gas-phase ion-pair formation e⁻ + TaCl4(Me-amd) → TaCl3(Me-amd)⁺ + Cl⁻ + e⁻, Me-amd: N,N'-dimethylacetamidinato by ωB97M-V//ωB97X-D3(BJ) (remark: not checked against measurements) => 0 K thermochemical limit for the reaction 6.28 eV
reaction Cr(CO)<sub>5</sub>(NH<sub>3</sub>)(g) + e⁻ → Cr(CO)<sub>4</sub>(NH<sub>3</sub>)⁻(g) + CO⁺(g) + e⁻ by B2GP-PLYP-D3(BJ)//ωB97X-D3(BJ) (remark: not checked against measurements) => 0 K thermochemical limit for the reaction 14.50 eV